hexagonal NiAs(10-10)/rhombohedral Ga2O3(01-12) stack by r2SCAN+rVV10 => shortest nearest-neighbour distance across the interface 2.62 Å, interfacial dipole -0.671 eV
orthorhombic SrSn(001)/tetragonal Bi2O2Se(101) stack, lattice match 2 by r2SCAN+rVV10 => shortest nearest-neighbour distance across the interface 2.05 Å, interfacial dipole 0.330 eV
α-Ta(100)/orthorhombic ZnSiN2(010) stack by r2SCAN+rVV10 => shortest nearest-neighbour distance across the interface 2.09 Å, interfacial dipole -0.423 eV
R-3m PdCoO2(0001) on Fm-3m CaF2(111) by r2SCAN+rVV10 => shortest nearest-neighbour distance across the interface 2.17 Å, interfacial dipole 1.02 eV
Cmcm FeAl6(001) on C2221 Y3TaO7(110) by r2SCAN+rVV10 => shortest nearest-neighbour distance across the interface 1.79 Å, interfacial dipole 1.87 eV
α-Al(111)/antifluorite Na2O(111) stack by r2SCAN+rVV10 => shortest nearest-neighbour distance across the interface 1.74 Å, interfacial dipole 2.09 eV
α-Al(100)/cubic ZnSe2(100) stack by r2SCAN+rVV10 => shortest nearest-neighbour distance across the interface 2.43 Å, interfacial dipole -0.881 eV
L12 Ni3Si(100)/scheelite-type SrZnF4(001) stack by r2SCAN+rVV10 => shortest nearest-neighbour distance across the interface 2.07 Å, interfacial dipole 1.20 eV
cubic BaMoO3(110)/tetragonal Ga2AsP(100) [zincblende (110)] stack by r2SCAN+rVV10 => shortest nearest-neighbour distance across the interface 1.96 Å, interfacial dipole -1.08 eV
cubic NiAl(110)/TaN(10-10) [P-62m] stack by r2SCAN+rVV10 => shortest nearest-neighbour distance across the interface 1.96 Å
orthorhombic NiSi(011)/orthorhombic SrCaSn(100) stack, lattice match 4 by r2SCAN+rVV10 => shortest nearest-neighbour distance across the interface 2.74 Å, interfacial dipole 2.68 eV
hexagonal Tc(10-10)/tetragonal ZnSnP2(101) stack by r2SCAN+rVV10 => shortest nearest-neighbour distance across the interface 2.31 Å, interfacial dipole -0.335 eV
Fm-3m Pt(111) on Cmce KO(111) by r2SCAN+rVV10 => shortest nearest-neighbour distance across the interface 3.13 Å, interfacial dipole 3.64 eV
Fm-3m Ag(100) on I4mm Pb2ZrTiO6(110) [perovskite (100)] by r2SCAN+rVV10 => shortest nearest-neighbour distance across the interface 2.42 Å, interfacial dipole 1.19 eV
bcc K(100)/orthorhombic Y3TaO7(010) stack, lattice match 2 by r2SCAN+rVV10 => shortest nearest-neighbour distance across the interface 2.59 Å, interfacial dipole 0.0171 eV
D03 Fe3Si(111)/cubic CaF2(111) stack by r2SCAN+rVV10 => shortest nearest-neighbour distance across the interface 2.03 Å, interfacial dipole 1.32 eV
C49 ZrSi2(010)/rhombohedral LiCoO2(10-14) stack by r2SCAN+rVV10 => shortest nearest-neighbour distance across the interface 2.15 Å, interfacial dipole -0.176 eV
P63/mmc V2AlC(0001) on P2/c LuTaO4(010) by r2SCAN+rVV10 => shortest nearest-neighbour distance across the interface 1.99 Å, interfacial dipole 0.562 eV
Im-3m Nb(110) on P-3m1 CaMg2As2(0001), fit 3 by r2SCAN+rVV10 => shortest nearest-neighbour distance across the interface 2.74 Å, interfacial dipole 2.11 eV
hexagonal V2AlC(0001)/cubic BN(110) stack by r2SCAN+rVV10 => shortest nearest-neighbour distance across the interface 1.98 Å, interfacial dipole -0.485 eV
fcc Pt(100)/rhombohedral RbDyO2(10-11) stack by r2SCAN+rVV10 => shortest nearest-neighbour distance across the interface 2.07 Å, interfacial dipole 4.53 eV
MAX-phase Ti2AlN(0001)/InSe(0001) [P-6m2] stack by r2SCAN+rVV10 => shortest nearest-neighbour distance across the interface 2.45 Å, interfacial dipole -0.238 eV
α-Al(111)/α-BiTaO4(010) stack by r2SCAN+rVV10 => shortest nearest-neighbour distance across the interface 1.75 Å, interfacial dipole 0.849 eV
AlB2-type YbSi2(11-21)/cubic BAs(110) stack by r2SCAN+rVV10 => shortest nearest-neighbour distance across the interface 2.06 Å, interfacial dipole -0.335 eV
Fm-3m Al(100) on I-42m Cu2HgSiTe4(001) by r2SCAN+rVV10 => shortest nearest-neighbour distance across the interface 2.51 Å, interfacial dipole 0.0226 eV
R-3 BaSnF6(11-20) on Fd-3m C(111) by r2SCAN+rVV10 => shortest nearest-neighbour distance across the interface 2.69 Å
R-3m Sb(0001) on Fd-3m Si(111) by r2SCAN+rVV10 => shortest nearest-neighbour distance across the interface 2.63 Å
CsCl-type NdZn(110)/cubic AlAs(110) stack by r2SCAN+rVV10 => shortest nearest-neighbour distance across the interface 2.60 Å, interfacial dipole -1.04 eV
Fm-3m NbN(100) on Pnnm PtO2(110) by r2SCAN+rVV10 => shortest nearest-neighbour distance across the interface 1.96 Å, interfacial dipole -4.21 eV
cubic Sc3InN(100)/tetragonal Sr4As2O(001) stack by r2SCAN+rVV10 => shortest nearest-neighbour distance across the interface 2.67 Å, interfacial dipole 1.39 eV
Cmcm BaCu4S3(010) on Fd-3m Si(111) by r2SCAN+rVV10 => shortest nearest-neighbour distance across the interface 3.29 Å
P-6m2 TaN(11-20) on Aem2 Bi2TeO5(100) by r2SCAN+rVV10 => shortest nearest-neighbour distance across the interface 1.94 Å, interfacial dipole -0.0775 eV